Calculated properties

crystal & space group & method & ⟨d⟩ from the Ta site to its 10 NNs [Å] \\
\hline
monoclinic Ti2TaGeSi5 & No. 5 & r²SCAN & 2.704 \\
monoclinic WTaGe2Si2 & No. 8 & r²SCAN & 2.709 \\
monoclinic Ta2GeSi3 & No. 5 & r²SCAN & 2.746 \\